Calculated properties

Crystal & Space group & Case & Theory & Remark & Heat of solution at saturation [eV] & Change of volume [Å³ per solute atom] \\
\hline
Zr$_3$Ge & #86 & gallium dissolved at low concentration & r²SCAN & it replaces Ge & 0.14 & 1.0 \\